DFT results

(11-20) Zr3NbC2N2 surface (space group R-3m), 6.4 Å thin film | BEEF-vdW | workfunction 3.55 eV
(110) MgPt8 surface (space group I4/mmm), 5.9 Å thin film | hybrid DFT (HSE06) | workfunction 5.48 eV
Sr4IrAu (space group P4/mmm), (101) surface, 12.7 Å film | DFT (LDA) | workfunction 1.51 eV
(110) Sr2Pb surface (space group Pnma), 9.1 Å thin film | rev-vdW-DF2 (remark: doubtful) | workfunction 2.88 eV
Y8ZnAl2 (space group C2/m), (100) surface, 8.8 Å film | DFT (PBEsol) | workfunction 3.45 eV
(110) Ba5Zn4Ga surface (space group P4/mmm), 8.5 Å thin film | HSE12s | workfunction 2.53 eV
(10-10) Ca3RhGa3Ge2 surface (space group P-62m), 17.8 Å thin film | optB88-vdW | workfunction 2.60 eV
SiP (silicon phosphide), arsenic substitutional on silicon (As_Si) in a sheet, 1 in every 32 substituted | DFT (r2SCAN) | workfunction 4.54 eV
WSi2C3 (space group Imm2), (100) surface, 6.1 Å film | optB88-vdW | workfunction 4.96 eV
In2Te (space group C2/m), (110) surface, 12.4 Å film | DFT (r2SCAN) | workfunction 4.24 eV
ScZr2Zn3 (space group P4/mmm), (101) surface, 12.4 Å film | vdW-DF | workfunction 2.77 eV
(110) Ru2NiCu surface (space group P4/mmm), 3.6 Å thin film | DFT (PBEsol) | workfunction 4.89 eV
MgVN2 (space group R-3m), (11-20) surface, 5.8 Å film | r²SCAN+D3(BJ)-ATM | workfunction 3.26 eV
(100) HfCoAs surface (space group Pnma), 9.6 Å thin film | hybrid DFT (HSE06) | workfunction 4.46 eV
(110) Ti3Te4 surface (space group C2/m), 3.6 Å thin film | DFT (PBEsol) | workfunction 4.31 eV
(010) Sc2WBiO8 surface (space group Cmmm), 6.9 Å thin film | TASK (remark: doubtful) | workfunction 5.99 eV
(10-10) BaPd2Ga surface (space group P6_3/mmc), 7.6 Å thin film | r²SCAN+SOC | workfunction 3.05 eV
(110) VCo8 surface (space group I4/mmm), 10.4 Å thin film | DFT (PBEsol) (remark: doubtful) | workfunction 4.74 eV
(001) SrBiAs surface (space group Cmcm), 10.8 Å thin film | optB88-vdW | workfunction 3.83 eV
WSnS4 (space group Cm), two-dimensional structure, 4 ML | DFT (r2SCAN) (remark: doubtful: the result may have an error that comes from the set-up or the analysis) | workfunction 6.00 eV
LaFe2Si (space group R3m), (11-20) surface, 7.8 Å film | DFT (r2SCAN) (remark: doubtful) | workfunction 3.65 eV
(101) Sr4Mg3 surface (space group I4/mmm), 8.1 Å thin film | DFT (r2SCAN) | workfunction 2.56 eV
LaPdBi2, (101)-oriented film, thickness ≈ 8 Å, indices referred to the ordered cell, Pb substituted for the outermost Bi | HSE12 | workfunction 4.21 eV
(10-11) Pt2PdSi4 surface (space group R-3m), 9.9 Å thin film | DFT (PBEsol) | workfunction 4.88 eV
(10-11) Au6CuSn12 surface (space group R-3), 7.7 Å thin film | DFT (r2SCAN) | workfunction 4.28 eV
NbAsSe5, two-dimensional structure | DFT (LDA) (remark: doubtful: the k-mesh, or the interpolation on it, may be too coarse) | workfunction 4.97 eV
(11-20) LaZnSi surface (space group P-6m2), 10.4 Å thin film | GAM | workfunction 3.28 eV
ordered WSe0.5Te1.5, arsenic substitutional on tellurium (As_Te) (site 1 of 3) in a sheet, 1 in every 18 substituted | DFT (LDA) (remark: doubtful) | workfunction 4.80 eV
SrGa2Al (space group Pnma), (001) surface, 17.2 Å film | DFT (r2SCAN) | workfunction 3.53 eV
(10-10) MoCo5 surface (space group P-62m), 11.3 Å thin film | hybrid DFT (HSE06) | workfunction 4.56 eV
Au3Ag (space group I4/mmm), (100) surface, 4.1 Å film | DFT (PBEsol) | workfunction 5.12 eV
(010) ordered W0.5Mo0.5 surface (space group Amm2), 8.9 Å thin film | DFT (PBEsol) | workfunction 4.85 eV